Computed values

With PBEsol, we obtain for Cl substituting for O (next to 3 Sn) in HfSnO4 (P-3m1) (1 in 16) a computed max. energy gap near EF of 1.826 eV and a computed occupied-unoccupied gap of 0.000 eV. Calculations on ordered Sn0.25Si0.25Ge0.5(11-20) (P3m1) (4.1 Å film, hydrogen-capped) with r2SCAN yield an ionisation energy of 5.6 eV. Calculations on the (101) surface of ThBiSe (P4/nmm) (11.6 Å film) with r²SCAN+rVV10 yield a work function φ of 4.0 eV. Calculations on FePtSi4(11-20) (R-3m) (3.8 Å film) with PBE (remark: doubtful) yield an average DOS within approximately ±0.2 eV of the Fermi level of 0.553 states/eV per atom. Calculations on Cd3ZnSe2Te2 (Cm) with Stillinger-Weber (force field) yield a bulk modulus B of 51 GPa. With r2SCAN, we obtain for B-type Y2O3(100) (4.5 Å film) an ionisation energy of 5.2 eV. Calculations on aluminum at the cadmium position in CdSnO3 (R32) (1 in 6) with MACE-MPA-0 (machine-learned potential) yield a ΔE_sub of -3.4 eV. Calculations on ordered Hf0.5Zr0.5N(11-20) (P-6m2) (7.9 Å film) with PBEsol yield a mean nearest-neighbour distance of 2.156 Å, a film thickness (nucleus to nucleus) of 6.274 Å and a shortest nearest-neighbor distance of 2.063 Å. With PET-MAD-S 1.6 (machine-learned potential), we obtain for a neutral missing hafnium atom (next to 1 C and 5 N) in Hf4CN3 (Cmmm) (32-atom cell, from the pure elements) an E_f of 2.6 eV. Calculations on a neutral missing oxygen atom (site 8 of 8) in ordered Hf0.25Ti0.75O2 (Pm) (24-atom cell, from the pure elements) with SevenNet-l3i5 (machine-learned potential) yield an E_f of 6.1 eV. With vdW-DF-cx, we obtain for a neutral native sulfur interstitial in ordered HfS0.5Se1.5 (P3m1) (under -2% of biaxial strain in the (0001) plane, 24-atom cell) a computed occupied-unoccupied gap of 0.159 eV. With PBEsol, we obtain for germanium at the arsenic position (next to 4 Al) in InGa2Al2As5 (R3m) (20% Ge) an a of 4.058 Å, a c-axis length of 50.90 Å, an average distance from the dopant site to its 4 nearest neighbors of 2.524 Å and an atomic volume change ΔΩ/Ω0 of 1.009 %.